Computed values

BaNp6F25 [R-3m] by r²SCAN+U => density of states at the Fermi energy 0.34 per eV per atom